{"compound": "the Σ9 (221)[1-10] symmetric tilt grain boundary in CsCl-type NiAl", "system": "pulled along its normal at 0 K with the lateral lattice held, 56-site bicrystal 4.0 Å across at its narrowest with boundaries 14 Å apart, 450 eV cutoff, strain counted from the clean bicrystal's length, tension positive", "method": "DFT (PBEsol)", "remark": "a lower structure of the boundary may exist", "normal stress at 0% elongation [GPa]": -0.1, "normal stress at 3% elongation [GPa]": 6.6, "normal stress at 6% elongation [GPa]": 12.0, "normal stress at 9% elongation [GPa]": 16.1, "normal stress at 12% elongation [GPa]": 18.9, "normal stress at 15% elongation [GPa]": 20.4}
{"compound": "Σ7 (321)[-111] symmetric tilt grain boundary in fcc Au", "system": "pulled along its normal at 0 K with the lateral lattice held, 44-site bicrystal 5.1 Å across at its narrowest with boundaries 12 Å apart, 450 eV cutoff, strain counted from the clean bicrystal's length, tension positive", "method": "DFT (PBEsol)", "remark": "not fully relaxed", "normal stress at 17.25% elongation [GPa]": 9.9, "normal stress at 18% elongation [GPa]": 10.2}
{"compound": "interstitial N at the Σ9 (114)[1-10] symmetric tilt grain boundary in bcc Mo", "system": "one N atom per 0.21 nm² of boundary, pulled along its normal at 0 K with the lateral lattice held, 36-site bicrystal 4.5 Å across at its narrowest with boundaries 14 Å apart, strain counted from the clean bicrystal's length, tension positive", "method": "r2SCAN meta-GGA", "normal stress at 0% elongation [GPa]": -3.6, "normal stress at 3% elongation [GPa]": 8.6, "normal stress at 6% elongation [GPa]": 18.1, "normal stress at 9% elongation [GPa]": 25.2, "normal stress at 12% elongation [GPa]": 30.6, "normal stress at 12.75% elongation [GPa]": 31.6}
{"compound": "interstitial P at the Σ9 (114)[1-10] symmetric tilt grain boundary in bcc W", "system": "one P atom per 0.21 nm² of boundary, pulled along its normal at 0 K with the lateral lattice held, 34-site bicrystal 4.5 Å across at its narrowest with boundaries 13 Å apart, strain counted from the clean bicrystal's length, tension positive", "method": "DFT (PBEsol)", "normal stress at 0% elongation [GPa]": -14.9, "normal stress at 3% elongation [GPa]": -0.9, "normal stress at 6% elongation [GPa]": 10.6, "normal stress at 9% elongation [GPa]": 18.8, "normal stress at 12% elongation [GPa]": 26.2, "normal stress at 13.5% elongation [GPa]": 29.0}
{"compound": "Σ5 (210)[001] symmetric tilt grain boundary in fcc Cu", "system": "pulled along its normal at 0 K with the lateral lattice held, 30-site bicrystal 3.6 Å across at its narrowest with boundaries 12 Å apart, 520 eV cutoff, strain counted from the clean bicrystal's length, tension positive", "method": "DFT (PBEsol)", "normal stress at 0% elongation [GPa]": 0.3, "normal stress at 3% elongation [GPa]": 5.4, "normal stress at 6% elongation [GPa]": 9.8, "normal stress at 9% elongation [GPa]": 13.4, "normal stress at 12% elongation [GPa]": 16.2, "normal stress at 15% elongation [GPa]": 18.5}